Computed values

r2SCAN+rVV10 gives the etch step (*Ge)2(*GeCl)SiCl + Cl(g) → (*Ge)2SiCl2 + *GeCl• (Cl• breaking the Si-Ge dimer bond, from the Si side) on Si<sub>0.5</sub>Ge<sub>0.5</sub>(100) 2×1 with a single Cl bonded to each dimer atom (Si site with initial d(Si–Cl) = 2.04 Å and d(Si–Ge) = 2.38, 2.39, 2.46 Å, 1.22 nm² supercell) (remark: its electronic state is in doubt; one random arrangement of the alloy) an interatomic Si-Cl distance in the activated complex (bond made by the reaction) of 2.10 Å, a r(Si-Ge) at the TS, bond broken of 2.66 Å and a lower limit of the imaginary vibrational frequency at the transition state of 52 cm-1.
r2SCAN+rVV10 predicts that the reaction SiH2Cl2 → SiH2Cl* + Cl* (dissociative adsorption) on clean Cu(110) (surface supercell of 1.08 nm²) has a d(Si–Cl) at the TS (bond cleaved) of 2.41 Å and a lower limit of the transition-state imaginary frequency of 80 cm-1.